Computed values

formula  system  method  remark  result
oxidation of the Ga–P bond in the GaP cluster model Ga(OH)2(H2O)-PH2 by HO2⁻ in water  pathway other than the lowest located, oxidation via two or more elementary steps, 3 additional waters treated explicitly, 1 molar etchant  ωB97M-V/SMD//B3LYP-D4  this method missed its lab check; probably too high, as this functional overestimates saddles with a long O-O bond; the metal has fewer neighbors than in many solids, so may react far more easily than its film; the metal may hold too few waters; ωB97M-V's barriers on metals are below measured ones  ΔG‡ at 25 °C (maximum rise in G from the reactants or any prior minimum) 119.6 kJ mol⁻¹
the aqueous cleavage of the Ge-Ge bond of Ge(OGeH3)2(GeH3)-GeH3 (a cluster model of germanium under its native oxide) by F⁻  3 further explicit waters, etchant at 1 mol/L, direct path with no adduct  ωB97M-V/C-PCM//B3LYP-D4  this method missed its lab check; ωB97M-V's barriers for Ge and SiGe are far above those from measured etch rates  ΔG‡ at 25 °C (maximum rise in G from the reactants or any prior minimum) 113.4 kJ mol⁻¹; log10 of the reaction rate per bond in 1/s from the Eyring equation at 25 °C with 1 M etchant -7.1
Ge–Si bond cleavage in GeH(SiH3)(OH)-SiH3 (a cluster model of SiGe) by HF together with H3O⁺ in aqueous solution  reactants plus 3 explicit H2O, preformed etchant complex conc. 1 M, direct non-adduct route  LC-ωPBE-D3(BJ)/SMD//B3LYP-D4  this method missed its lab check; ωB97M-V's barriers for Ge and SiGe are far above those from measured etch rates  ΔG‡ at 25 °C (maximum rise in G from the reactants or any prior minimum) 164.2 kJ mol⁻¹; log10 of the Eyring rate constant per bond (s⁻¹) at 25 °C and 1 M preassociated etchant -16.0
the aqueous cleavage of the Si-O bond of Si(CH3)(OH)2-OSiH3 (a cluster model of a low-k organosilicate) by H3PO4  1 further explicit water, etchant at 1 mol/L, associative path  ωB97M-V/SMD//B3LYP-D4  this method missed its lab check  ΔG‡ at 25 °C (maximum rise in G from the reactants or any prior minimum) 90.6 kJ mol⁻¹; log10 of the reaction rate per bond in 1/s from the Eyring equation at 25 °C with 1 M etchant -3.1; log10 k_Eyring (second order, per bond, k in L mol⁻¹ s⁻¹, dilute limit, 25 °C) -3.1
the aqueous cleavage of the Si-Si bond of SiF2-Si on an edge of a ten-atom cage cut from silicon and capped with H, as on a (100) face (a cluster model of silicon) by NH2O⁻  3 further explicit waters, etchant at 1 mol/L, associative path  ωB97M-V/C-PCM//B3LYP-D4  this method missed its lab check  ΔG‡ at 25 °C (maximum rise in G from the reactants or any prior minimum) 33.7 kJ mol⁻¹; log10 of the reaction rate per bond in 1/s from the Eyring equation at 25 °C with 1 M etchant 6.9
aqueous-phase reaction Si(OH)3-Si(SiH3)(GeH3)2 + F⁻ (Si–Si cleavage, SiGe cluster model)  3 additional explicit H₂O, etchant at 1 mol L⁻¹, associative reaction path  ωB97M-V/SMD//B3LYP-D4  this method missed its lab check  ΔG‡ at 25 °C (maximum rise in G from the reactants or any prior minimum) 36.4 kJ mol⁻¹; log10 of the reaction rate per bond in 1/s from the Eyring equation at 25 °C with 1 M etchant 6.4; log10 k_Eyring (second order, per bond, k in L mol⁻¹ s⁻¹, dilute limit, 25 °C) 6.4
aqueous Si-N acid hydrolysis of Si(NH2)3-NH2 (SiN cluster model) with H3O⁺  associative alternative to the lowest reaction path identified, at 1 M etchant with 2 more explicit waters  DLPNO-CCSD(T)/CBS//B3LYP-D4 plus ωB97M-V/SMD solvation  this method missed its lab check; ωB97M-V's Si-N barriers are far below those from measured etch rates  ΔG‡ at 25 °C (maximum rise in G from the reactants or any prior minimum) 39.3 kJ mol⁻¹
the aqueous cleavage of the Sn-O bond of SnF3-OSn(OH)3 (a cluster model of SnO2) by HF with H3O⁺  3 further explicit waters, etchant at 1 mol/L, its parts already together, a path on which the metal first binds the new group  LC-ωPBE-D3(BJ)/SMD//B3LYP-D4  this method missed its lab check; the metal has fewer neighbors than in many solids, so may react far more easily than its film; the metal may hold too few waters; ωB97M-V's barriers on metals are below measured ones; forms with a further bridge, which can be much lower, were left out  ΔG‡ at 25 °C (maximum rise in G from the reactants or any prior minimum) 67.9 kJ mol⁻¹; log10 of the Eyring rate constant per bond (s⁻¹) at 25 °C and 1 M preassociated etchant 0.9
attack of HF(aq) that breaks the Si–N bond of Si(NH2)2(OH)-NHSiH3 (a cluster representing silicon nitride)  2 additional explicit H₂O, etchant at 1 mol L⁻¹, associative reaction path  PBE0-D3(BJ)/SMD//B3LYP-D4  this method missed its lab check; probably overstates the barrier, as another protonated group would leave first; a deeper minimum may come first, from which it would be higher; ωB97M-V's Si-N barriers are far below those from measured etch rates  ΔG‡ at 25 °C (maximum rise in G from the reactants or any prior minimum) 44.8 kJ mol⁻¹; log10 of the reaction rate per bond in 1/s from the Eyring equation at 25 °C with 1 M etchant 4.9
aqueous cleavage of the Si-Si bond of SiH(OH)-SiH2 in the ring SiH(OH)(SiH2)5 (a cluster model of amorphous silicon) by F⁻  3 additional explicit H₂O, etchant at 1 mol L⁻¹, associative reaction path  LC-ωPBE-D3(BJ)/SMD//B3LYP-D4  this method missed its lab check; rough, as its top isn't a saddle  ΔG‡ at 25 °C (maximum rise in G from the reactants or any prior minimum) 73.1 kJ mol⁻¹; log10 of the reaction rate per bond in 1/s from the Eyring equation at 25 °C with 1 M etchant 0.0
Hf–O bond cleavage in HfF3-OHf(OH)3 (a cluster model of HfO2) by F⁻ in aqueous solution  3 added explicit waters, c(etchant) = 1 mol/L, via initial addition of the new group to the metal  LC-ωPBE-D3(BJ)/SMD//B3LYP-D4  this method missed its lab check; the metal has fewer neighbors than in many solids, so may react far more easily than its film; the metal may hold too few waters; ωB97M-V's barriers on metals are below measured ones; forms with a further bridge, which can be much lower, were left out  ΔG‡ at 25 °C (maximum rise in G from the reactants or any prior minimum) 72.7 kJ mol⁻¹; log10 of the reaction rate per bond in 1/s from the Eyring equation at 25 °C with 1 M etchant 0.1
aqueous PO(OH)2-OPO(OH)2 + H3PO4 reaction (P–O cleavage, cluster model of phosphosilicate glass)  associative alternative to the lowest reaction path identified, at 1 M etchant with 3 more explicit waters  LC-ωPBE-D3(BJ)/SMD//B3LYP-D4  this method missed its lab check  ΔG‡ at 25 °C (maximum rise in G from the reactants or any prior minimum) 110.2 kJ mol⁻¹